| compound | case | theory | remark | gas-phase electronic contribution to ΔG‡ at 25 °C [kJ/mol] | implicit solvation term in ΔG‡ (25 °C) [kJ/mol] | zero-point energy contribution to the Gibbs free energy of activation at 25 °C [kJ/mol] | thermal enthalpy contribution to the Gibbs free energy of activation at 25 °C [kJ/mol] | entropy term (-TΔS) of the free energy barrier at 25 °C [kJ/mol] |
|---|---|---|---|---|---|---|---|---|
| aqueous cleavage of the Si-C bond of Si(OH)3-CH=CH2 (a cluster model of a low-k film, as made or after a plasma) by OH⁻ | 3 further explicit waters, etchant at 1 mol/L, associative path | ωB97M-V/SMD//B3LYP-D4 | this method missed its lab check; B3LYP-D4 and ωB97M-V disagree, so the saddle may be misplaced | 65.0 | 42.4 | -3.1 | -1.8 | 4.2 |
| aqueous reaction Si(OH)3-NHSi(OH)3 + OH⁻ (Si–N scission, SiN_x cluster model) | 3 further explicit waters, etchant at 1 mol/L, associative path | ωB97M-V/SMD//B3LYP-D4 | this method missed its lab check; ωB97M-V's Si-N barriers are far below those from measured etch rates | 52.7 | -0.2 | -8.8 | -3.3 | 7.0 |